According to PBE+D3(BJ), trigonal ordered WS0.5Se1.5 [P3m1, No. 156] (+1.5% biaxial strain in the (0001) plane, other dimensions held) (remark: doubtful) has a mean electronic dielectric constant ε∞ of 12.78 and a n_avg (long-wavelength limit, mean over directions) of 3.575.
At the PBE0@PBE level, monoclinic Al12Sb3PAs8 [Cm, No. 8] (+1.5% biaxial strain in the (001) plane, other dimensions held) shows a calculated minimum vertical band gap of 2.586 eV.